* p(2×2)-O/Ir(111) (0.25 ML, fcc hollow), surface Ir atom (bonded to 9 Ir, and to O of the adsorbate; 1.2 Å below the adsorbate-free surface's top heavy atom) beside intact adsorbed H2O2, θ = 0.98 nm⁻²: r²SCAN on r²SCAN+rVV10 geometries (remark: at best metastable, as a reacted form is lower) initial-state Bader charge of Ir (no core hole) 0.11 e, q_Bader(Ir) with the core hole (hole charge included) -0.06 e